DFT results

When GeNaP in P3m1, trigonal is calculated with PBEsol, the hole mass (harmonic mean over directions) is 0.459 m_e, the shear modulus (Hill average) is 26.39 GPa, the Young's modulus (Hill average) is 65.39 GPa, the elastic constant C11 is 109.6 GPa and the elastic constant C12 is 23.59 GPa.
When LiLuTe₂ in R3̄m, rhombohedral is calculated with PBEsol, the hole mass (harmonic mean over directions) is 0.329 m_e, the shear modulus (Hill average) is 23.97 GPa, the Young's modulus (Hill average) is 59.16 GPa, the elastic constant C11 is 78.59 GPa and the elastic constant C12 is 20.32 GPa.
We ran r2SCAN on LiInSeTe in R3m and found that its hole mass (harmonic mean over directions) is 0.490 m_e.
When As₄SiSnZn₂ in I4̄2m, tetragonal is calculated with TASK, the hole mass (harmonic mean over directions) is 0.160 m_e.
When CuRb₅Sb₂ in R3̄m, rhombohedral is calculated with PBEsol, the hole mass (harmonic mean over directions) is 1.085 m_e, the shear modulus (Hill average) is 5.27 GPa, the Young's modulus (Hill average) is 14.17 GPa, the elastic constant C11 is 28.45 GPa and the elastic constant C12 is 12.36 GPa.
When CdGaInO₆Si in R3, rhombohedral is calculated with PBEsol (remark: doubtful), the hole mass (harmonic mean over directions) is 2.153 m_e.
When Cl₄In₂NaTl in P2/m, monoclinic is calculated with LDA (remark: doubtful), the hole mass (harmonic mean over directions) is 0.361 m_e.
We ran rMGGAC on Al5As4Sb in I-4m2 (remark: doubtful) and found that its hole mass (harmonic mean over directions) is 0.351 m_e.